First-principles data

DFT-HSE06 run on monoclinic HfO2 (space group P21/c), Ca on Hf's site, charge -1, spin 1/2, about C1 symmetry, nucleus: Hf with 7 O at 2.05 to 2.24 Å, 3.84 Å from the atom with the most spin (remark: this charge is never the stable one; the isotropic part lacks core polarization) finished: isotropic hyperfine coupling constant of ¹⁷⁷Hf = -2.59 MHz, dipolar ¹⁷⁷Hf hyperfine coupling constant T (A∥ = a_iso + 2T) = -0.04 MHz